Relaxed structures from a DFT study of Si on As's site at the Al core of the 30° Shockley partial in AlAs (F-43m)

They can include metastable forms and reference structures, such as a clean host or a free molecule. Learned potentials proposed many of the starting structures, and made any amorphous part.

The defect in the dipole's cell (Al288As287Si, charge +2, net moment 1 μB), relaxed in r2SCAN:
576
Lattice="21.4726 -19.6914 0.9582 20.3661 19.6914 -0.876 0 0 16.0645" pbc="T T T"
As 12.511 9.412 -0.369
Al 14.845 10.227 -0.256
Al 28.765 10.242 -0.315
As 17.215 6.145 -0.198
As 24.182 6.138 -0.162
Al 19.538 6.956 -0.164
Al 26.485 6.967 -0.218
As 19.51 9.414 -0.187
As 26.46 9.417 -0.232
Al 21.829 10.228 -0.181
As 14.87 12.698 -0.242
As 21.831 12.687 -0.155
Al 17.204 13.509 -0.168
Al 24.145 13.504 -0.184
As 21.944 2.859 -0.073
Al 17.285 3.689 -0.127
Al 24.248 3.683 -0.092
As 17.266 15.976 -0.091
As 24.167 15.962 -0.113
Al 19.604 16.808 -0.063
Al 15.241 0.418 0.046
As 12.995 -0.458 0.128
As 19.77 -0.411 0.064
As 26.803 -0.404 0.082
Al 22.078 0.404 0.061
Al 29.124 0.459 0.111
Al 19.906 -2.865 0.176
Al 13.017 -2.92 0.279
Al 26.925 -2.863 0.27
As 29.339 -6.963 0.398
As 31.685 -3.628 0.402
Al 10.743 -6.301 0.458
Al 31.668 -6.113 0.486
As 10.778 -3.892 0.465
As 8.401 -7.01 0.588
Al 6.101 -2.898 0.702
Al 34.038 -2.878 0.77
As 6.145 -0.427 0.841
Al 3.907 0.446 0.943
As 41.254 -0.417 1.038
As 34.317 -0.404 1.051
Al 38.959 0.423 1.085
As 4.234 2.888 1.194
Al 6.597 3.685 1.266
Al 34.599 3.806 1.42
As 6.652 6.145 1.372
As 34.601 6.237 1.485
Al 32.242 0.665 1.624
As 32.292 3.062 1.63
Al 8.999 6.927 1.558
Al 11.344 10.249 1.617
As 11.44 2.819 1.665
As 13.706 6.137 1.715
Al 29.947 7.017 1.66
As 29.941 9.458 1.675
As 9.595 -0.612 1.751
Al 13.764 3.678 1.79
Al 27.696 3.715 1.847
As 27.655 6.166 1.784
Al 16.036 6.955 1.795
Al 23.019 6.955 1.844
As 16.018 9.418 1.765
As 22.989 9.411 1.824
Al 18.346 10.23 1.817
Al 25.3 10.228 1.784
As 18.36 12.693 1.842
As 25.296 12.682 1.808
As 18.459 2.864 1.904
As 25.414 2.859 1.92
Al 20.774 3.681 1.922
As 20.705 6.137 1.852
Al 20.685 13.511 1.861
As 20.735 15.973 1.938
Al 23.057 16.807 1.921
Al 21.082 -15.979 2.146
As 16.311 -0.411 2.109
As 23.275 -0.417 2.072
Al 11.786 0.405 2.055
Al 18.615 0.413 2.07
Al 25.582 0.403 2.058
As 18.759 -16.81 2.173
As 21.144 -13.521 2.232
Al 23.47 -12.704 2.247
As 21.087 -3.685 2.191
Al 16.442 -2.867 2.213
Al 23.404 -2.873 2.203
Si 30.234 -0.419 2.177
Al 16.549 -12.662 2.286
As 16.538 -10.215 2.32
As 23.491 -10.244 2.281
Al 18.854 -9.406 2.278
Al 25.819 -9.433 2.33
As 18.828 -6.953 2.267
As 25.813 -6.972 2.308
Al 14.183 -6.158 2.345
Al 21.145 -6.141 2.255
As 14.142 -3.701 2.306
As 28.124 -3.696 2.302
Al 28.14 -6.154 2.382
Al 9.563 -3.012 2.39
Al 30.456 -2.831 2.367
As 30.493 -10.286 2.476
Al 11.894 -9.438 2.454
As 11.881 -6.995 2.489
As 32.833 -6.96 2.528
Al 7.238 -6.202 2.607
Al 35.172 -6.17 2.714
As 7.253 -3.753 2.66
Al 7.497 0.416 2.729
As 35.223 -3.695 2.784
Al 37.579 -2.891 2.879
As 2.83 -0.42 2.957
Al 0.541 0.425 3.005
As 37.768 -0.424 3.07
Al 35.501 0.458 3.096
As 7.818 2.824 3.26
As 35.677 2.903 3.401
Al 33.437 7.012 3.519
Al 10.189 3.588 3.607
As 10.18 6.072 3.595
As 12.511 9.41 3.649
Al 31.075 3.812 3.651
As 31.115 6.239 3.655
Al 12.51 6.933 3.701
Al 28.775 10.251 3.697
As 14.945 2.857 3.838
As 17.21 6.136 3.818
Al 26.49 6.975 3.797
As 19.512 9.413 3.827
As 26.467 9.427 3.783
Al 14.843 10.23 3.761
Al 21.832 10.231 3.834
As 14.863 12.703 3.776
Al 17.198 13.509 3.849
Al 24.16 13.515 3.831
As 21.948 2.86 3.94
As 28.833 2.91 3.873
Al 17.275 3.678 3.892
Al 24.25 3.685 3.918
As 24.188 6.141 3.852
Al 19.534 6.952 3.852
As 21.843 12.693 3.859
As 17.251 15.975 3.927
As 24.214 15.979 3.9
Al 28.988 0.456 4.045
Al 19.587 16.804 3.954
As 22.219 -16.808 4.149
As 19.806 -0.415 4.072
As 26.713 -0.42 4.11
Al 15.087 0.41 4.083
Al 22.105 0.407 4.065
Al 17.63 -15.967 4.198
Al 24.554 -15.981 4.167
Al 19.994 -12.692 4.249
As 17.612 -3.691 4.217
As 24.585 -3.693 4.233
Al 19.919 -2.87 4.19
As 12.749 -0.426 4.191
As 17.674 -13.511 4.281
As 24.624 -13.523 4.258
Al 26.959 -12.714 4.329
As 20.004 -10.234 4.284
Al 15.378 -9.417 4.341
Al 22.326 -9.42 4.285
As 15.356 -6.968 4.337
As 22.309 -6.962 4.271
Al 24.634 -6.153 4.3
Al 17.666 -6.145 4.277
Al 12.959 -2.879 4.299
Al 26.908 -2.877 4.265
As 13.069 -10.244 4.429
As 26.991 -10.249 4.351
As 29.335 -6.966 4.415
As 31.687 -3.648 4.432
Al 29.326 -9.442 4.461
Al 10.688 -6.141 4.481
Al 31.667 -6.13 4.517
As 10.645 -3.653 4.495
As 8.394 -6.99 4.602
Al 6.172 -2.896 4.713
Al 34.036 -2.9 4.792
As 6.429 -0.431 4.807
Al 4.088 0.415 4.928
As 34.285 -0.418 5.077
As 41.193 -0.421 5.062
Al 38.905 0.426 5.112
As 4.264 2.871 5.2
Al 6.614 3.674 5.265
Al 34.582 3.779 5.441
As 6.661 6.138 5.376
Al 32.176 0.643 5.482
As 34.587 6.214 5.511
As 32.258 3.026 5.643
Al 9.003 6.926 5.568
Al 11.346 10.245 5.637
As 11.398 2.789 5.706
As 13.695 6.118 5.735
Al 29.944 7.016 5.683
As 29.939 9.456 5.69
Al 13.742 3.653 5.816
As 27.648 6.176 5.808
Al 16.028 6.944 5.81
As 16.016 9.409 5.777
As 22.988 9.408 5.839
Al 18.345 10.226 5.831
Al 25.299 10.225 5.801
As 25.29 12.677 5.829
As 18.463 2.864 5.917
As 25.401 2.863 5.941
Al 20.777 3.681 5.935
Al 27.677 3.729 5.869
As 20.706 6.136 5.867
Al 23.019 6.953 5.858
As 18.362 12.689 5.853
Al 20.687 13.51 5.872
As 20.741 15.973 5.942
Al 23.062 16.812 5.921
As 16.33 -0.419 6.061
As 23.246 -0.422 6.103
As 30.149 -0.424 6.129
Al 18.627 0.411 6.052
Al 25.54 0.408 6.089
As 18.746 -16.809 6.194
Al 21.071 -15.977 6.165
As 21.138 -13.519 6.25
As 21.081 -3.689 6.214
Al 16.442 -2.873 6.212
Al 23.397 -2.877 6.221
Al 16.537 -12.674 6.305
Al 23.464 -12.697 6.265
As 16.531 -10.225 6.343
As 23.489 -10.239 6.297
Al 18.848 -9.413 6.298
Al 25.819 -9.431 6.348
As 18.822 -6.958 6.289
As 25.813 -6.968 6.324
Al 14.186 -6.164 6.344
Al 21.14 -6.146 6.274
As 14.143 -3.71 6.283
As 28.107 -3.689 6.316
Al 11.66 0.391 6.272
Al 11.893 -9.444 6.437
As 11.883 -7.002 6.435
Al 28.142 -6.158 6.399
Al 30.439 -2.881 6.378
As 30.495 -10.287 6.491
As 32.837 -6.966 6.553
Al 7.233 -6.213 6.634
Al 9.537 -3.008 6.627
Al 35.172 -6.164 6.737
As 7.231 -3.768 6.713
As 35.218 -3.685 6.816
Al 37.574 -2.885 6.9
As 2.858 -0.412 6.901
Al 7.367 0.44 6.949
Al 0.561 0.425 6.971
As 37.718 -0.415 7.101
As 9.54 -0.603 7.25
Al 35.435 0.468 7.171
As 7.78 2.859 7.297
As 35.657 2.907 7.433
Al 33.428 7.025 7.54
Al 10.166 3.606 7.637
As 10.173 6.084 7.614
Al 31.081 3.783 7.693
As 31.114 6.22 7.672
Al 12.508 6.933 7.718
As 12.514 9.409 7.666
Al 28.765 10.24 7.712
As 17.216 6.143 7.833
Al 26.481 6.971 7.821
As 19.511 9.413 7.843
As 26.459 9.42 7.803
Al 14.847 10.226 7.774
As 14.873 12.697 7.787
Al 24.145 13.504 7.848
As 14.968 2.859 7.851
As 28.834 2.896 7.878
Al 17.286 3.688 7.905
Al 24.241 3.684 7.942
As 24.18 6.139 7.872
Al 19.539 6.954 7.867
Al 21.83 10.227 7.85
As 21.832 12.686 7.875
Al 17.207 13.509 7.861
As 17.269 15.974 7.934
As 24.168 15.962 7.917
As 21.939 2.858 7.96
Al 19.606 16.808 7.965
As 19.763 -0.413 8.096
As 26.719 -0.422 8.115
Al 15.242 0.417 8.078
Al 22.069 0.404 8.09
Al 28.988 0.46 8.093
As 22.228 -16.809 8.155
Al 17.617 -15.97 8.219
Al 24.563 -15.983 8.17
As 17.593 -3.685 8.235
As 24.581 -3.694 8.249
Al 19.904 -2.868 8.208
As 12.996 -0.459 8.16
As 17.67 -13.515 8.299
As 24.628 -13.524 8.265
Al 19.99 -12.694 8.266
Al 26.965 -12.722 8.338
As 20.004 -10.237 8.301
Al 22.326 -9.422 8.303
As 22.31 -6.964 8.288
Al 24.633 -6.154 8.318
Al 17.654 -6.142 8.295
Al 13.017 -2.92 8.31
Al 26.901 -2.88 8.293
As 26.993 -10.255 8.365
As 13.048 -10.219 8.446
Al 15.366 -9.412 8.359
As 15.339 -6.959 8.356
As 29.335 -6.965 8.432
As 31.684 -3.623 8.449
Al 29.327 -9.444 8.476
Al 10.743 -6.302 8.489
Al 31.664 -6.12 8.529
As 10.779 -3.892 8.497
As 8.401 -7.012 8.617
Al 6.101 -2.898 8.732
Al 34.04 -2.861 8.828
As 6.147 -0.427 8.87
Al 3.909 0.447 8.97
As 41.251 -0.416 9.058
Al 38.953 0.422 9.102
As 34.227 -0.388 9.156
As 4.236 2.888 9.224
Al 6.598 3.685 9.298
As 6.653 6.145 9.404
Al 34.567 3.786 9.479
As 34.589 6.221 9.525
Al 8.999 6.927 9.591
As 11.441 2.818 9.698
As 32.252 3.047 9.692
As 13.708 6.135 9.747
Al 29.941 7.023 9.693
As 29.937 9.462 9.704
Al 11.345 10.247 9.651
As 9.595 -0.612 9.783
Al 13.765 3.676 9.822
As 27.653 6.162 9.82
Al 16.037 6.954 9.826
As 16.02 9.416 9.794
Al 18.348 10.229 9.848
Al 25.299 10.231 9.819
As 25.295 12.684 9.841
As 18.458 2.864 9.938
Al 27.692 3.71 9.9
As 20.704 6.137 9.886
Al 23.017 6.955 9.879
As 22.988 9.411 9.857
As 18.362 12.692 9.871
Al 20.686 13.511 9.892
As 25.408 2.862 9.958
Al 20.773 3.681 9.957
As 20.737 15.973 9.966
Al 23.058 16.807 9.951
As 16.312 -0.412 10.143
As 23.251 -0.422 10.109
As 30.118 -0.426 10.123
Al 11.786 0.404 10.087
Al 18.616 0.412 10.105
Al 25.545 0.408 10.103
Al 32.258 0.678 10.146
As 18.756 -16.811 10.202
Al 21.08 -15.979 10.175
As 21.081 -3.689 10.225
Al 16.442 -2.868 10.246
Al 23.396 -2.877 10.239
As 21.142 -13.521 10.263
Al 16.538 -12.671 10.322
Al 23.469 -12.704 10.279
As 23.491 -10.243 10.313
Al 18.849 -9.411 10.311
As 18.824 -6.957 10.299
As 25.811 -6.97 10.341
Al 21.141 -6.145 10.288
As 14.142 -3.701 10.338
As 28.099 -3.692 10.337
As 16.533 -10.222 10.353
Al 25.819 -9.434 10.362
Al 14.182 -6.158 10.377
Al 28.139 -6.16 10.417
Al 9.563 -3.012 10.422
Al 30.426 -2.872 10.399
As 30.494 -10.285 10.509
Al 11.892 -9.438 10.487
As 11.88 -6.995 10.521
As 32.838 -6.961 10.562
Al 7.238 -6.202 10.637
Al 35.181 -6.175 10.746
As 7.252 -3.753 10.691
As 35.24 -3.704 10.815
Al 7.496 0.416 10.76
Al 37.596 -2.893 10.909
As 2.835 -0.42 10.983
Al 0.547 0.426 11.026
As 37.813 -0.432 11.096
Al 35.544 0.42 11.141
As 7.818 2.824 11.292
As 35.683 2.881 11.435
Al 10.188 3.588 11.639
As 10.181 6.071 11.627
Al 33.434 7.019 11.556
Al 31.1 3.852 11.716
As 31.104 6.272 11.694
Al 12.511 6.93 11.732
As 12.513 9.407 11.68
Al 28.773 10.255 11.728
Al 26.49 6.975 11.833
As 26.467 9.427 11.816
Al 14.846 10.225 11.792
As 14.869 12.695 11.806
As 14.945 2.857 11.871
As 28.865 2.883 11.897
Al 17.275 3.678 11.926
As 17.21 6.136 11.851
As 24.188 6.141 11.887
Al 19.534 6.953 11.885
As 19.511 9.413 11.86
Al 21.831 10.232 11.867
As 21.842 12.694 11.892
Al 17.203 13.505 11.881
Al 24.159 13.517 11.864
As 24.212 15.98 11.933
As 21.948 2.861 11.976
Al 24.249 3.685 11.961
As 17.261 15.969 11.958
Al 19.594 16.803 11.985
As 19.805 -0.414 12.11
As 26.693 -0.425 12.14
Al 15.087 0.41 12.116
Al 22.104 0.408 12.111
Al 28.965 0.422 12.122
As 22.221 -16.807 12.176
Al 17.626 -15.97 12.228
Al 24.556 -15.98 12.196
Al 19.918 -2.869 12.226
As 12.749 -0.426 12.223
As 17.675 -13.513 12.312
As 24.626 -13.521 12.29
Al 19.994 -12.692 12.28
As 20.004 -10.235 12.316
Al 22.326 -9.421 12.318
As 22.309 -6.962 12.304
Al 24.633 -6.154 12.336
Al 17.666 -6.144 12.31
As 17.612 -3.69 12.251
As 24.578 -3.695 12.268
Al 12.958 -2.879 12.331
Al 26.898 -2.878 12.318
Al 26.961 -12.711 12.36
As 26.993 -10.245 12.383
Al 15.379 -9.415 12.374
As 15.356 -6.965 12.369
As 29.34 -6.957 12.447
As 13.07 -10.238 12.462
Al 29.329 -9.437 12.493
Al 10.688 -6.139 12.513
Al 31.67 -6.113 12.541
As 10.644 -3.652 12.527
As 31.699 -3.614 12.453
As 8.393 -6.987 12.634
Al 6.171 -2.897 12.745
Al 34.07 -2.886 12.819
As 6.427 -0.431 12.839
Al 4.086 0.416 12.96
As 34.384 -0.432 13.139
As 41.223 -0.423 13.09
Al 38.945 0.427 13.135
Al 32.234 0.673 13.128
As 4.263 2.871 13.232
Al 6.614 3.675 13.297
As 6.661 6.138 13.408
Al 34.588 3.787 13.464
As 34.597 6.223 13.54
Al 9.003 6.927 13.599
As 11.397 2.789 13.739
As 32.285 3.03 13.675
Al 29.939 7.035 13.72
As 29.936 9.471 13.725
Al 11.346 10.248 13.663
Al 13.741 3.653 13.849
As 13.694 6.118 13.768
As 27.654 6.164 13.834
Al 16.028 6.944 13.843
As 16.016 9.409 13.811
Al 25.299 10.226 13.833
Al 27.699 3.711 13.898
As 20.706 6.138 13.9
Al 23.019 6.954 13.892
As 22.988 9.41 13.872
Al 18.344 10.226 13.865
As 18.362 12.689 13.888
As 25.29 12.678 13.861
Al 20.686 13.511 13.906
As 18.463 2.865 13.95
As 25.415 2.861 13.975
Al 20.776 3.682 13.97
As 20.74 15.973 13.978
Al 23.062 16.812 13.956
As 16.33 -0.417 14.095
As 23.263 -0.417 14.143
As 30.256 -0.366 14.108
Al 18.627 0.413 14.088
Al 25.565 0.407 14.149
As 18.757 -16.806 14.22
Al 21.078 -15.974 14.194
As 21.085 -3.686 14.248
Al 16.442 -2.871 14.245
As 21.144 -13.516 14.28
Al 16.544 -12.668 14.336
Al 23.468 -12.694 14.296
As 23.494 -10.234 14.329
Al 18.853 -9.408 14.33
As 18.826 -6.954 14.321
Al 21.143 -6.142 14.308
As 14.143 -3.707 14.316
Al 23.401 -2.873 14.261
Al 11.659 0.391 14.305
As 16.536 -10.219 14.374
Al 25.823 -9.424 14.381
As 25.821 -6.96 14.357
Al 14.187 -6.161 14.377
Al 28.151 -6.142 14.433
As 28.125 -3.672 14.35
Al 30.453 -2.827 14.4
As 30.495 -10.285 14.522
Al 11.893 -9.439 14.469
As 11.883 -6.997 14.467
As 32.838 -6.963 14.575
Al 7.233 -6.213 14.667
As 7.23 -3.768 14.746
Al 9.536 -3.008 14.66
Al 35.178 -6.172 14.765
As 35.233 -3.699 14.841
Al 37.587 -2.887 14.93
As 2.861 -0.412 14.937
Al 0.565 0.425 15.01
Al 7.365 0.44 14.983
As 37.787 -0.422 15.126
Al 35.525 0.472 15.171
As 9.539 -0.603 15.283
As 7.779 2.859 15.329
As 35.684 2.914 15.449
As 10.172 6.084 15.645
Al 33.435 7.036 15.565
Al 10.165 3.606 15.669
Al 31.099 3.801 15.701
As 31.122 6.236 15.698
Al 12.507 6.936 15.749
As 14.967 2.86 15.884
As 28.86 2.897 15.904
As 22.228 -16.808 16.188
Al 17.635 -15.963 16.246
Al 24.563 -15.982 16.203
As 17.68 -13.508 16.329
As 24.629 -13.523 16.298
Al 19.999 -12.689 16.298
As 20.01 -10.232 16.332
Al 22.332 -9.416 16.335
As 22.318 -6.957 16.32
Al 17.656 -6.138 16.327
As 17.595 -3.682 16.268
As 24.599 -3.683 16.282
Al 26.966 -12.721 16.37
As 26.994 -10.253 16.397
Al 15.371 -9.406 16.39
As 15.342 -6.954 16.388
Al 24.641 -6.145 16.351
As 13.052 -10.211 16.477
Al 29.328 -9.441 16.507
